Relaxed structures from a DFT study of the reaction AlMe2* → AlMe* + Me* (further dissociation; following AlMe3 → AlMe2* + Me*; the grafted Al is bonded to three Co of the surface) on bare Co(0001)

They can include metastable forms and reference structures, such as a clean host or a free molecule. Learned potentials proposed many of the starting structures, and made any amorphous part.

A slab (AlC3Co64H9, net moment 114.5 μB), relaxed in r2SCAN+rVV10 with the first 32 atoms held:
77
Lattice="9.8533 0 0 -4.9267 8.5332 0 0 0 22.5" pbc="T T F"
Co 0 1.422 6
Co 2.463 1.422 6
Co 4.927 1.422 6
Co 7.39 1.422 6
Co -1.232 3.555 6
Co 1.232 3.555 6
Co 3.695 3.555 6
Co 6.158 3.555 6
Co -2.463 5.689 6
Co 0 5.689 6
Co 2.463 5.689 6
Co 4.927 5.689 6
Co -3.695 7.822 6
Co -1.232 7.822 6
Co 1.232 7.822 6
Co 3.695 7.822 6
Co 1.232 0.711 8.001
Co 3.695 0.711 8.001
Co 6.158 0.711 8.001
Co 8.622 0.711 8.001
Co 0 2.844 8.001
Co 2.463 2.844 8.001
Co 4.927 2.844 8.001
Co 7.39 2.844 8.001
Co -1.232 4.978 8.001
Co 1.232 4.978 8.001
Co 3.695 4.978 8.001
Co 6.158 4.978 8.001
Co -2.463 7.111 8.001
Co 0 7.111 8.001
Co 2.463 7.111 8.001
Co 4.927 7.111 8.001
Co 7.389 1.423 10.05
Co 1.233 3.546 10.045
Co 6.154 3.558 10.048
Co 2.467 5.696 10.04
Co 1.233 7.824 10.048
Co 0.002 1.421 10.071
Co 2.452 1.417 10.074
Co 4.921 1.421 10.057
Co -1.233 3.574 10.088
Co 3.692 3.555 10.058
Co -2.449 5.692 10.102
Co -0.021 5.678 10.071
Co 4.927 5.702 10.062
Co -3.699 7.822 10.083
Co -1.247 7.826 10.064
Co 3.694 7.816 10.081
Co 3.72 0.719 11.977
Co 6.151 0.694 11.98
Co 8.594 0.723 11.971
Co 4.918 2.846 11.98
Co 7.385 2.831 11.965
Co 0.015 2.851 11.981
Co 2.456 2.851 11.986
Co 1.257 4.969 11.952
Co 3.682 4.981 11.972
Co 6.139 4.954 11.954
Co -2.453 7.126 12.045
Co 0.003 7.121 11.974
Co 2.44 7.095 11.998
Co 4.915 7.108 12.048
Co 1.228 0.723 12.051
Co -1.234 4.981 12.142
C -3.72 7.825 13.674
H 1.199 0.31 14.108
H -2.254 4.435 14.125
Al 0.278 5.68 14.091
H -2.838 7.319 14.107
H 5.247 7.309 14.096
C -1.411 4.801 14.729
H -1.053 3.929 15.29
H 2.242 6.868 15.267
H -1.837 5.52 15.439
C 1.395 6.261 15.59
H 1.793 5.388 16.117
H 0.813 6.842 16.312

A slab (AlC3Co64H9, net moment 114.4 μB), relaxed in r2SCAN+rVV10 with the first 32 atoms held:
77
Lattice="9.8533 0 0 -4.9267 8.5332 0 0 0 22.5" pbc="T T F"
Co 0 1.422 6
Co 2.463 1.422 6
Co 4.927 1.422 6
Co 7.39 1.422 6
Co -1.232 3.555 6
Co 1.232 3.555 6
Co 3.695 3.555 6
Co 6.158 3.555 6
Co -2.463 5.689 6
Co 0 5.689 6
Co 2.463 5.689 6
Co 4.927 5.689 6
Co -3.695 7.822 6
Co -1.232 7.822 6
Co 1.232 7.822 6
Co 3.695 7.822 6
Co 1.232 0.711 8.001
Co 3.695 0.711 8.001
Co 6.158 0.711 8.001
Co 8.622 0.711 8.001
Co 0 2.844 8.001
Co 2.463 2.844 8.001
Co 4.927 2.844 8.001
Co 7.39 2.844 8.001
Co -1.232 4.978 8.001
Co 1.232 4.978 8.001
Co 3.695 4.978 8.001
Co 6.158 4.978 8.001
Co -2.463 7.111 8.001
Co 0 7.111 8.001
Co 2.463 7.111 8.001
Co 4.927 7.111 8.001
Co 7.39 1.415 10.042
Co 1.23 3.55 10.047
Co 6.153 3.556 10.04
Co 4.925 5.696 10.043
Co 1.23 7.824 10.046
Co 0.006 1.42 10.07
Co 2.462 1.42 10.082
Co 4.913 1.422 10.076
Co -1.237 3.58 10.082
Co 3.699 3.554 10.054
Co -2.443 5.694 10.102
Co -0.023 5.677 10.088
Co 2.462 5.691 10.054
Co -3.693 7.824 10.082
Co -1.238 7.831 10.077
Co 3.697 7.829 10.058
Co 0.036 7.112 11.95
Co 1.239 0.711 12.046
Co 6.159 0.722 11.979
Co 8.62 0.725 11.983
Co -0.012 2.835 11.978
Co 7.377 2.821 11.963
Co 2.468 2.887 11.963
Co 4.946 2.852 11.996
Co 1.251 4.973 11.961
Co 3.71 4.98 11.98
Co 6.147 4.981 11.97
Co 2.466 7.119 11.98
Co 4.896 7.085 11.973
Co 3.689 0.709 12.051
Co -2.485 7.131 12.054
Co -1.224 4.986 12.174
C 2.467 0.037 13.679
H 1.586 0.559 14.103
H 3.355 0.551 14.101
Al 7.251 4.108 14.066
H -0.158 5.602 14.074
H -2.468 7.558 14.121
C -0.931 5.078 14.656
H -0.394 4.308 15.223
H 5.29 3.045 15.349
H -1.323 5.822 15.36
C 6.225 3.533 15.629
H 6.808 2.827 16.229
H 5.984 4.386 16.272

A slab (AlC3Co64H9, net moment 114.5 μB), relaxed in r2SCAN+rVV10 with the first 32 atoms held:
77
Lattice="9.8533 0 0 -4.9267 8.5332 0 0 0 22.5" pbc="T T F"
Co 0 1.422 6
Co 2.463 1.422 6
Co 4.927 1.422 6
Co 7.39 1.422 6
Co -1.232 3.556 6
Co 1.232 3.556 6
Co 3.695 3.556 6
Co 6.158 3.556 6
Co -2.463 5.689 6
Co 0 5.689 6
Co 2.463 5.689 6
Co 4.927 5.689 6
Co -3.695 7.822 6
Co -1.232 7.822 6
Co 1.232 7.822 6
Co 3.695 7.822 6
Co 1.232 0.711 8.001
Co 3.695 0.711 8.001
Co 6.158 0.711 8.001
Co 8.622 0.711 8.001
Co 0 2.844 8.001
Co 2.463 2.844 8.001
Co 4.927 2.844 8.001
Co 7.39 2.844 8.001
Co -1.232 4.978 8.001
Co 1.232 4.978 8.001
Co 3.695 4.978 8.001
Co 6.158 4.978 8.001
Co -2.463 7.111 8.001
Co 0 7.111 8.001
Co 2.463 7.111 8.001
Co 4.927 7.111 8.001
Co -0.004 1.42 10.046
Co -0.006 5.691 10.033
Co 2.467 1.428 10.057
Co 4.928 1.423 10.057
Co 7.386 1.426 10.052
Co 1.232 3.549 10.051
Co -1.237 3.559 10.056
Co 3.695 3.561 10.053
Co 6.157 3.569 10.068
Co -2.465 5.691 10.09
Co 2.46 5.716 10.078
Co 4.933 5.687 10.077
Co -3.696 7.822 10.075
Co -1.253 7.83 10.054
Co 1.251 7.817 10.081
Co 3.687 7.803 10.111
Co 3.698 0.699 11.982
Co 6.141 0.714 11.987
Co 8.629 0.723 11.962
Co 1.238 0.752 11.968
Co 7.389 2.847 11.971
Co 0.005 2.851 11.979
Co 2.461 2.857 11.988
Co 4.929 2.852 11.975
Co -1.178 4.968 11.985
Co 1.222 4.969 11.974
Co 3.654 4.963 11.974
Co -0.03 7.115 11.951
Co 4.966 7.105 12.028
Co 6.162 4.985 12.051
Co -2.454 7.106 12.059
Co 2.468 7.126 12.171
C -3.662 6.389 13.673
H 6.187 5.355 14.08
Al 1.008 6.324 14.071
H -2.767 6.876 14.111
H 5.321 6.895 14.124
H 3.345 7.902 14.127
C 2.598 7.363 14.726
H -0.929 5.098 15.279
H 2.123 8.131 15.349
H 3.151 6.672 15.372
C -0.082 5.719 15.581
H -0.474 6.583 16.128
H 0.522 5.138 16.285

A slab (AlC3Co64H9, net moment 114.6 μB), relaxed in r2SCAN+rVV10 with the first 32 atoms held:
77
Lattice="9.8533 0 0 -4.9267 8.5332 0 0 0 22.5" pbc="T T F"
Co 0 1.422 6
Co 2.463 1.422 6
Co 4.927 1.422 6
Co 7.39 1.422 6
Co -1.232 3.555 6
Co 1.232 3.555 6
Co 3.695 3.555 6
Co 6.158 3.555 6
Co -2.463 5.689 6
Co 0 5.689 6
Co 2.463 5.689 6
Co 4.927 5.689 6
Co -3.695 7.822 6
Co -1.232 7.822 6
Co 1.232 7.822 6
Co 3.695 7.822 6
Co 1.232 0.711 8.001
Co 3.695 0.711 8.001
Co 6.158 0.711 8.001
Co 8.622 0.711 8.001
Co 0 2.844 8.001
Co 2.463 2.844 8.001
Co 4.927 2.844 8.001
Co 7.39 2.844 8.001
Co -1.232 4.978 8.001
Co 1.232 4.978 8.001
Co 3.695 4.978 8.001
Co 6.158 4.978 8.001
Co -2.463 7.111 8.001
Co 0 7.111 8.001
Co 2.463 7.111 8.001
Co 4.927 7.111 8.001
Co -0.006 1.417 10.082
Co 2.454 1.424 10.051
Co 4.931 1.426 10.053
Co 7.394 1.418 10.074
Co -1.233 3.561 10.062
Co 1.23 3.559 10.052
Co 3.694 3.558 10.058
Co 6.155 3.556 10.06
Co -2.465 5.684 10.053
Co -0.006 5.698 10.075
Co 2.462 5.701 10.064
Co 4.926 5.7 10.072
Co -3.71 7.825 10.065
Co -1.225 7.82 10.058
Co 1.229 7.816 10.09
Co 3.69 7.827 10.079
Co 1.275 0.716 11.992
Co 3.695 0.716 11.98
Co 6.125 0.731 11.982
Co -0.002 2.847 11.981
Co 2.462 2.839 11.979
Co 4.927 2.84 11.992
Co 7.389 2.846 11.981
Co -1.244 4.984 11.992
Co 1.231 4.974 11.965
Co 3.695 4.95 11.967
Co 6.164 4.986 11.983
Co -2.475 7.104 11.973
Co 2.466 7.109 12.037
Co 4.945 7.108 12.046
Co 8.622 0.722 12.052
Co -0.011 7.115 12.054
C 3.702 7.821 13.666
H 8.626 0.314 14.088
H 2.822 7.313 14.103
H 4.588 7.324 14.106
Al -1.448 7.953 14.157
H 0.715 6.392 14.499
H 1.386 0.798 14.913
C 0.025 7.006 15.085
C 2.178 0.221 15.397
H 0.619 7.742 15.639
H -0.45 6.338 15.815
H -3.219 7.972 16.003
H 2.7 0.894 16.087

A slab (AlC3Co64H9, net moment 114.6 μB), relaxed in r2SCAN+rVV10 with the first 32 atoms held:
77
Lattice="9.8533 0 0 -4.9267 8.5332 0 0 0 22.5" pbc="T T F"
Co 0 1.422 6
Co 2.463 1.422 6
Co 4.927 1.422 6
Co 7.39 1.422 6
Co -1.232 3.555 6
Co 1.232 3.555 6
Co 3.695 3.555 6
Co 6.158 3.555 6
Co -2.463 5.689 6
Co 0 5.689 6
Co 2.463 5.689 6
Co 4.927 5.689 6
Co -3.695 7.822 6
Co -1.232 7.822 6
Co 1.232 7.822 6
Co 3.695 7.822 6
Co 1.232 0.711 8.001
Co 3.695 0.711 8.001
Co 6.158 0.711 8.001
Co 8.622 0.711 8.001
Co 0 2.844 8.001
Co 2.463 2.844 8.001
Co 4.927 2.844 8.001
Co 7.39 2.844 8.001
Co -1.232 4.978 8.001
Co 1.232 4.978 8.001
Co 3.695 4.978 8.001
Co 6.158 4.978 8.001
Co -2.463 7.111 8.001
Co 0 7.111 8.001
Co 2.463 7.111 8.001
Co 4.927 7.111 8.001
Co -1.231 3.548 10.045
Co -0.004 5.688 10.047
Co 0.002 1.413 10.078
Co 2.463 1.425 10.084
Co 4.913 1.418 10.069
Co 7.396 1.419 10.062
Co 1.241 3.557 10.07
Co 3.684 3.555 10.061
Co 6.152 3.558 10.054
Co -2.466 5.692 10.052
Co 2.459 5.699 10.072
Co 4.925 5.697 10.069
Co -3.705 7.832 10.086
Co -1.238 7.835 10.069
Co 1.246 7.822 10.059
Co 3.694 7.821 10.078
Co 1.256 0.721 12.036
Co 6.133 0.72 11.962
Co 8.622 0.718 12.038
Co 7.391 2.841 11.977
Co -0.03 2.86 11.96
Co 2.455 2.862 12.041
Co 4.957 2.86 11.962
Co -1.234 4.948 11.987
Co 1.206 4.993 12.003
Co 3.692 4.957 11.958
Co 6.174 4.991 12.002
Co -2.467 7.08 11.995
Co 0.025 7.125 11.975
Co 4.942 7.109 12.045
Co 3.702 0.685 12.09
Co 2.451 7.108 12.05
C 2.43 1.491 13.694
C 3.695 7.823 13.67
Al -1.093 6.311 13.92
H 8.617 0.319 14.084
H 1.549 0.978 14.124
H 2.394 2.532 14.077
H 2.814 7.319 14.11
H 4.581 7.318 14.102
H 3.317 1.031 14.164
C -1.124 6.424 15.865
H -1.763 7.246 16.199
H -1.511 5.501 16.303
H -0.123 6.595 16.268

A slab (AlC3Co64H9, net moment 114.2 μB), relaxed in r2SCAN+rVV10 with the first 32 atoms held:
77
Lattice="9.8533 0 0 -4.9267 8.5332 0 0 0 22.5" pbc="T T F"
Co 0 1.422 6
Co 2.463 1.422 6
Co 4.927 1.422 6
Co 7.39 1.422 6
Co -1.232 3.555 6
Co 1.232 3.555 6
Co 3.695 3.555 6
Co 6.158 3.555 6
Co -2.463 5.689 6
Co 0 5.689 6
Co 2.463 5.689 6
Co 4.927 5.689 6
Co -3.695 7.822 6
Co -1.232 7.822 6
Co 1.232 7.822 6
Co 3.695 7.822 6
Co 1.232 0.711 8.001
Co 3.695 0.711 8.001
Co 6.158 0.711 8.001
Co 8.622 0.711 8.001
Co 0 2.844 8.001
Co 2.463 2.844 8.001
Co 4.927 2.844 8.001
Co 7.39 2.844 8.001
Co -1.232 4.978 8.001
Co 1.232 4.978 8.001
Co 3.695 4.978 8.001
Co 6.158 4.978 8.001
Co -2.463 7.111 8.001
Co 0 7.111 8.001
Co 2.463 7.111 8.001
Co 4.927 7.111 8.001
Co -1.233 3.552 10.049
Co -0.007 1.423 10.061
Co 2.466 1.426 10.08
Co 4.92 1.426 10.081
Co 7.395 1.422 10.061
Co 1.245 3.554 10.069
Co 3.694 3.555 10.076
Co 6.142 3.552 10.068
Co -2.461 5.688 10.051
Co -0.005 5.687 10.051
Co 2.457 5.697 10.065
Co 4.93 5.696 10.064
Co -3.706 7.82 10.058
Co -1.233 7.839 10.066
Co 1.239 7.82 10.057
Co 3.694 7.824 10.082
Co 3.695 4.99 11.944
Co 1.23 0.702 11.954
Co 6.16 0.703 11.954
Co 8.621 0.724 12.044
Co 2.465 2.84 12.046
Co 4.924 2.84 12.048
Co 0.002 2.851 11.971
Co 7.387 2.85 11.97
Co -1.233 4.953 11.995
Co 1.209 4.986 11.992
Co 6.179 4.986 11.991
Co -2.477 7.119 11.99
Co 0.017 7.12 11.986
Co 2.448 7.107 12.049
Co 4.943 7.106 12.047
Co 3.695 0.697 12.092
C 3.696 2.193 13.684
C 3.696 7.821 13.667
Al -1.219 6.387 13.923
H 8.623 0.318 14.08
H 2.809 2.724 14.087
H 4.58 2.727 14.089
H 2.813 7.318 14.105
H 4.582 7.32 14.103
H 3.693 1.196 14.159
C -1.221 6.462 15.871
H -1.314 7.492 16.224
H -2.055 5.889 16.284
H -0.296 6.049 16.28

A slab (AlC3Co64H9, net moment 114.6 μB), relaxed in r2SCAN+rVV10 with the first 32 atoms held:
77
Lattice="9.8533 0 0 -4.9267 8.5332 0 0 0 22.5" pbc="T T F"
Co 0 1.422 6
Co 2.463 1.422 6
Co 4.927 1.422 6
Co 7.39 1.422 6
Co -1.232 3.555 6
Co 1.232 3.555 6
Co 3.695 3.555 6
Co 6.158 3.555 6
Co -2.463 5.689 6
Co 0 5.689 6
Co 2.463 5.689 6
Co 4.927 5.689 6
Co -3.695 7.822 6
Co -1.232 7.822 6
Co 1.232 7.822 6
Co 3.695 7.822 6
Co 1.232 0.711 8.001
Co 3.695 0.711 8.001
Co 6.158 0.711 8.001
Co 8.622 0.711 8.001
Co 0 2.844 8.001
Co 2.463 2.844 8.001
Co 4.927 2.844 8.001
Co 7.39 2.844 8.001
Co -1.232 4.978 8.001
Co 1.232 4.978 8.001
Co 3.695 4.978 8.001
Co 6.158 4.978 8.001
Co -2.463 7.111 8.001
Co 0 7.111 8.001
Co 2.463 7.111 8.001
Co 4.927 7.111 8.001
Co 2.46 1.426 10.043
Co 4.936 1.429 10.042
Co -0.018 1.423 10.061
Co 7.398 1.417 10.064
Co -1.232 3.573 10.064
Co 1.237 3.565 10.069
Co 3.691 3.556 10.058
Co 6.152 3.559 10.051
Co -2.454 5.684 10.073
Co -0.001 5.691 10.086
Co 2.454 5.694 10.072
Co 4.923 5.704 10.07
Co -3.707 7.819 10.067
Co -1.225 7.815 10.063
Co 1.224 7.81 10.083
Co 3.693 7.82 10.085
Co 1.236 0.736 11.979
Co 3.728 0.725 11.97
Co 6.131 0.726 11.961
Co -0.003 2.811 11.96
Co 2.459 2.816 12.016
Co 4.93 2.844 11.986
Co 7.389 2.848 11.965
Co 3.698 4.943 11.956
Co 1.24 4.966 12.032
Co 6.164 4.983 11.972
Co -2.49 7.119 11.99
Co 2.474 7.118 12.02
Co 8.616 0.717 12.059
Co -1.239 4.978 12.055
Co -0.017 7.123 12.085
Co 4.946 7.109 12.09
C 0.049 5.618 13.693
C 3.611 7.797 13.696
Al 2.532 0.159 13.914
H 8.541 0.284 14.122
H -0.836 5.107 14.119
H 0.93 5.063 14.077
H 2.701 7.303 14.089
H 0.086 6.616 14.166
H 4.463 7.266 14.158
C 2.489 0.023 15.857
H -2.681 7.537 16.169
H 3.454 0.289 16.295
H 1.734 0.691 16.279

A slab (AlC3Co64H9, net moment 114.3 μB), relaxed in r2SCAN+rVV10 with the first 32 atoms held:
77
Lattice="9.8533 0 0 -4.9267 8.5332 0 0 0 22.5" pbc="T T F"
Co 0 1.422 6
Co 2.463 1.422 6
Co 4.927 1.422 6
Co 7.39 1.422 6
Co -1.232 3.556 6
Co 1.232 3.556 6
Co 3.695 3.556 6
Co 6.158 3.556 6
Co -2.463 5.689 6
Co 0 5.689 6
Co 2.463 5.689 6
Co 4.927 5.689 6
Co -3.695 7.822 6
Co -1.232 7.822 6
Co 1.232 7.822 6
Co 3.695 7.822 6
Co 1.232 0.711 8.001
Co 3.695 0.711 8.001
Co 6.158 0.711 8.001
Co 8.622 0.711 8.001
Co 0 2.844 8.001
Co 2.463 2.844 8.001
Co 4.927 2.844 8.001
Co 7.39 2.844 8.001
Co -1.232 4.978 8.001
Co 1.232 4.978 8.001
Co 3.695 4.978 8.001
Co 6.158 4.978 8.001
Co -2.463 7.111 8.001
Co 0 7.111 8.001
Co 2.463 7.111 8.001
Co 4.927 7.111 8.001
Co 1.228 3.558 10.05
Co -0.011 1.414 10.068
Co 2.46 1.425 10.053
Co 4.925 1.423 10.051
Co 7.394 1.416 10.068
Co -1.234 3.565 10.064
Co 3.69 3.557 10.053
Co 6.16 3.57 10.058
Co -2.463 5.689 10.078
Co -0.009 5.686 10.064
Co 2.465 5.703 10.068
Co 4.929 5.694 10.082
Co -3.698 7.816 10.082
Co -1.243 7.814 10.058
Co 1.239 7.822 10.068
Co 3.695 7.822 10.077
Co 1.272 0.735 11.983
Co 3.689 0.685 11.995
Co 6.106 0.741 11.996
Co 8.623 0.726 12.042
Co 0.004 2.846 11.97
Co 7.383 2.82 11.961
Co 2.442 2.856 12.009
Co 4.947 2.863 11.995
Co 3.694 4.93 11.984
Co -1.222 4.973 12.043
Co 1.232 4.973 11.97
Co 6.15 4.973 12.043
Co -2.463 7.12 12.044
Co 0.017 7.129 11.961
Co 2.452 7.102 12.042
Co 4.909 7.12 12.023
C -2.46 5.686 13.672
C 3.703 7.821 13.668
Al 3.73 2.118 13.929
H 8.628 0.31 14.094
H -1.569 5.172 14.086
H 6.518 5.167 14.107
H -2.448 6.704 14.107
H 2.817 7.312 14.096
H 4.585 7.312 14.102
C 3.744 2.107 15.877
H 3.803 1.086 16.261
H 2.836 2.566 16.276
H 4.601 2.662 16.267
